RbBrF2 in R-3m; SOGGA; electron effective mass 1.07 electron masses
NiCu5 in P2/m; PBEsol+SOC; density of states within about 0.2 eV of the Fermi level 0.425 states/eV per atom
Fe5Al3 in Cmmm, -1.5% uniaxial strain along [001]; WC; magnetic moment 0.40 μB per atom
C4H16Cl6N2Pt in Immm, -1.6% uniaxial deformation along [100]; r²SCAN+rVV10 (remark: doubtful); electron effective mass 1.53 electron masses